Sr₂Pd₃InGe₄ (#115) by r2SCAN => ΔHf -0.64 eV/atom
KNaPdH4 (I-4m2) by r2SCAN => Pd–H nearest-neighbor distance 1.64 Å, K–H nearest-neighbor distance 2.69 Å, Na–H nearest-neighbor distance 2.69 Å